crystal  space group  case  method  lowest optical phonon frequency at Γ (imaginary shown as negative) [cm-1]
Al3P2As  I-4m2  -  GFN1-xTB (tight binding)  82.01
MnPdLaGe2  I-4m2  5 GPa  MACE-MPA-0 (machine-learned potential)  83.54